First-principles data

Calculations on a free-standing 2D crystal of ordered WSe1.5S0.5 (Cm) (2 layers) with DFT-r2SCAN (remark: doubtful) yield a CBM depth below vacuum of 4.11 eV. With DFT-PBE, we obtain for ordered In0.2Ga0.2Al0.6As(11-20) (R3m) (4.1 Å film) a CBM depth below vacuum of 3.62 eV.